{"formula": "Zn2HfTiN4", "sg": "Pc", "xc": "r2SCAN", "bulk elastic modulus [GPa]": 184}
{"formula": "VBrF2", "sg": "C2/m", "xc": "r2SCAN+U+rVV10", "bulk elastic modulus [GPa]": 37}